| Formula | Symmetry | System | Method | Result | measured |
|---|---|---|---|---|---|
| tetragonal MoLi2NaO4 | I-4, No. 82 | - | HSE | reflectance (589 nm) 10.30 %; real part of the complex refractive index at 589 nm 1.945; extinction coefficient at 589 nm 0.000; real part of the complex refractive index at 193 nm 2.623; extinction coefficient at 193 nm 0.653 | - |
| hexagonal GaCdNb4C2 | P-6m2, No. 187 | - | GGA-PBEsol | reflectance (589 nm) 43.31 %; real part of the complex refractive index at 589 nm 3.349; extinction coefficient at 589 nm 2.171; real part of the complex refractive index at 193 nm 1.944; extinction coefficient at 193 nm 2.421 | - |
| tetragonal Ni3Mn2CoW6 | P4mm, No. 99 | on the lattice of Fe6CoMn2Ni3 | GGA-PBEsol | reflectance (589 nm) 65.16 %; real part of the complex refractive index at 589 nm 3.711; extinction coefficient at 589 nm 4.518; real part of the complex refractive index at 193 nm 1.898; extinction coefficient at 193 nm 3.341 | - |
| orthorhombic Sn2Hf | Cmcm, No. 63 | +4.5% shear strain between [001] and [010] | r²SCAN-L | reflectance (589 nm) 56.85 %; real part of the complex refractive index at 589 nm 3.938; extinction coefficient at 589 nm 3.481; real part of the complex refractive index at 193 nm 0.857; extinction coefficient at 193 nm 2.751 | - |
| monoclinic SnGe5Se5Te | P2/m, No. 10 | at 2 GPa | GGA-PBEsol | reflectance (589 nm) 76.64 %; real part of the complex refractive index at 589 nm 3.607; extinction coefficient at 589 nm 6.367; real part of the complex refractive index at 193 nm 1.450; extinction coefficient at 193 nm 1.787 | - |
| tetragonal Cr2B | - | +2% uniaxial strain along [001] | r²SCAN | reflectance (589 nm) 59.90 %; real part of the complex refractive index at 589 nm 3.539; real part of the complex refractive index at 193 nm 1.350; extinction coefficient at 193 nm 2.466 | - |
| cubic Co | Pm-3n, No. 223 | - | GGA-PBEsol | reflectance (589 nm) 60.50 %; real part of the complex refractive index at 589 nm 3.095; extinction coefficient at 589 nm 3.817; real part of the complex refractive index at 193 nm 1.376; extinction coefficient at 193 nm 2.410 | Co (P63/mmc): refractive index 1.1 (at 230 nm) |
| Co5Pt4 | I4/mmm | - | r²SCAN | reflectance (589 nm) 68.55 %; real part of the complex refractive index at 589 nm 2.657; real part of the complex refractive index at 193 nm 1.287; extinction coefficient at 193 nm 1.635 | - |
| orthorhombic In2Au3Pd3 | Pmmm, No. 47 | -0.5% uniaxial strain along [001] | GGA-PBEsol | reflectance (589 nm) 60.81 %; real part of the complex refractive index at 589 nm 2.398; extinction coefficient at 589 nm 3.596; real part of the complex refractive index at 193 nm 1.514; extinction coefficient at 193 nm 1.797 | - |
| orthorhombic GaCdTiMg | Pmmm, No. 47 | -0.5% biaxial strain in the (010) plane | GGA-PBEsol | reflectance (589 nm) 48.15 %; real part of the complex refractive index at 589 nm 3.191; extinction coefficient at 589 nm 2.655; real part of the complex refractive index at 193 nm 0.600; extinction coefficient at 193 nm 2.445 | - |
| RuAl3 | P63/mmc | - | r²SCAN | reflectance (589 nm) 32.24 %; real part of the complex refractive index at 589 nm 2.892; extinction coefficient at 589 nm 1.387; real part of the complex refractive index at 193 nm 2.209; extinction coefficient at 193 nm 3.325 | - |
| monoclinic Cu2SiSe3 | Cm, No. 8 | - | optB86b-vdW | reflectance (589 nm) 32.20 %; real part of the complex refractive index at 589 nm 3.329; extinction coefficient at 589 nm 0.950; real part of the complex refractive index at 193 nm 2.300; extinction coefficient at 193 nm 2.059 | - |
| monoclinic SbTeSe3 | P2_1/m, No. 11 | at 6 GPa | MS2 | reflectance (589 nm) 58.76 %; real part of the complex refractive index at 589 nm 4.693; extinction coefficient at 589 nm 3.620; real part of the complex refractive index at 193 nm 1.063; extinction coefficient at 193 nm 1.837 | - |
| monoclinic Ni2VSi | P2_1/m, No. 11 | at 20 GPa | GGA-PBEsol | reflectance (589 nm) 57.60 %; real part of the complex refractive index at 589 nm 3.724; extinction coefficient at 589 nm 3.580; real part of the complex refractive index at 193 nm 1.803; extinction coefficient at 193 nm 2.023 | - |
| tetragonal Ga2NiCoCa | P4_2/mmc, No. 131 | - | r²SCAN | reflectance (589 nm) 54.45 %; real part of the complex refractive index at 589 nm 2.541; extinction coefficient at 589 nm 3.127; real part of the complex refractive index at 193 nm 1.594; extinction coefficient at 193 nm 1.652 | - |
| orthorhombic IrGe | Pnma, No. 62 | at 12 GPa | SOGGA | reflectance (589 nm) 42.78 %; real part of the complex refractive index at 589 nm 4.217; extinction coefficient at 589 nm 1.504; real part of the complex refractive index at 193 nm 2.795; extinction coefficient at 193 nm 2.413 | - |
| rhombohedral graphite (C) | - | - | r²SCAN+rVV10 | reflectance (589 nm) 27.32 %; real part of the complex refractive index at 589 nm 2.527; extinction coefficient at 589 nm 1.212; real part of the complex refractive index at 193 nm 0.837; extinction coefficient at 193 nm 0.632 | C (diamond, Fd-3m): refractive index 2.42 (visible light) |
| monoclinic In5BAs6 | Pm, No. 6 | +1% biaxial strain in the (001) plane | r²SCAN | reflectance (589 nm) 37.16 %; real part of the complex refractive index at 589 nm 3.763; extinction coefficient at 589 nm 1.127; real part of the complex refractive index at 193 nm 1.232; extinction coefficient at 193 nm 2.461 | - |
| tetragonal Cu5TaTi4 | P4/mmm, No. 123 | - | r²SCAN | reflectance (589 nm) 50.32 %; real part of the complex refractive index at 589 nm 2.302; real part of the complex refractive index at 193 nm 1.360; extinction coefficient at 193 nm 2.073 | - |
| tetragonal WB | - | - | GGA-PBEsol | reflectance (589 nm) 63.11 %; real part of the complex refractive index at 589 nm 3.723; extinction coefficient at 589 nm 4.250; real part of the complex refractive index at 193 nm 2.174; extinction coefficient at 193 nm 2.588 | - |
| tetragonal In5TiZr4 | P4/mmm, No. 123 | - | r²SCAN | reflectance (589 nm) 46.96 %; real part of the complex refractive index at 589 nm 3.083; extinction coefficient at 589 nm 2.565; real part of the complex refractive index at 193 nm 1.187; extinction coefficient at 193 nm 2.901 | - |
| tetragonal Ti4N3 | I4/mmm, No. 139 | at 7.5 GPa | r²SCAN | reflectance (589 nm) 56.37 %; real part of the complex refractive index at 589 nm 2.517; extinction coefficient at 589 nm 3.272; real part of the complex refractive index at 193 nm 2.042; extinction coefficient at 193 nm 1.711 | - |
| trigonal Mo2CrO8 | P-3m1, No. 164 | - | rev-vdW-DF2 | reflectance (589 nm) 20.89 %; real part of the complex refractive index at 589 nm 2.580; extinction coefficient at 589 nm 0.479; real part of the complex refractive index at 193 nm 1.761; extinction coefficient at 193 nm 1.247 | - |
| triclinic In7N3Sb2As2 | P1, No. 1 | - | LAK | reflectance (589 nm) 36.02 %; real part of the complex refractive index at 589 nm 3.564; extinction coefficient at 589 nm 1.205; real part of the complex refractive index at 193 nm 1.566; extinction coefficient at 193 nm 2.067 | - |
| hexagonal MoCdN2 | P6_3mc, No. 186 | on the lattice of ZnMoN2 | r²SCAN | reflectance (589 nm) 40.57 %; real part of the complex refractive index at 589 nm 4.024; extinction coefficient at 589 nm 1.359; real part of the complex refractive index at 193 nm 2.602; extinction coefficient at 193 nm 1.972 | - |
| trigonal Mo3NbS2Se6 | P3m1, No. 156 | - | HLE17 | reflectance (589 nm) 45.45 %; real part of the complex refractive index at 589 nm 4.573; extinction coefficient at 589 nm 1.573; real part of the complex refractive index at 193 nm 1.257; extinction coefficient at 193 nm 1.982 | - |
| tetragonal In4IrSc5 | P4/mmm, No. 123 | - | r²SCAN | reflectance (589 nm) 50.99 %; real part of the complex refractive index at 589 nm 3.240; extinction coefficient at 589 nm 2.910; real part of the complex refractive index at 193 nm 0.836; extinction coefficient at 193 nm 2.423 | - |
| orthorhombic WO2 | Pbcn, No. 60 | - | r²SCAN | reflectance (589 nm) 25.62 %; real part of the complex refractive index at 589 nm 2.503; extinction coefficient at 589 nm 1.091; real part of the complex refractive index at 193 nm 1.825; extinction coefficient at 193 nm 1.107 | - |
| T′-CuLa2O4 | - | +3.6% shear strain between [001] and [110] | r²SCAN | reflectance (589 nm) 7.599 %; real part of the complex refractive index at 589 nm 1.714; extinction coefficient at 589 nm 0.232; real part of the complex refractive index at 193 nm 2.392; extinction coefficient at 193 nm 1.001 | - |
| orthorhombic Zn2Cd2MgO5 | C222_1, No. 20 | - | SG4 | reflectance (589 nm) 13.80 %; real part of the complex refractive index at 589 nm 2.056; extinction coefficient at 589 nm 0.450; real part of the complex refractive index at 193 nm 2.003; extinction coefficient at 193 nm 0.630 | - |
| cubic HgSe | I-43m, No. 217 | - | r²SCAN+rVV10 | reflectance (589 nm) 27.67 %; real part of the complex refractive index at 589 nm 3.001; extinction coefficient at 589 nm 0.767; real part of the complex refractive index at 193 nm 2.010; extinction coefficient at 193 nm 1.224 | HgSe (F-43m): refractive index 3.46 (at 589 nm) |
| TiP-type HfAs | - | +1% biaxial strain in the (0001) plane | GGA-PBEsol | reflectance (589 nm) 49.10 %; real part of the complex refractive index at 589 nm 2.763; extinction coefficient at 589 nm 2.748; real part of the complex refractive index at 193 nm 1.909; extinction coefficient at 193 nm 2.387 | - |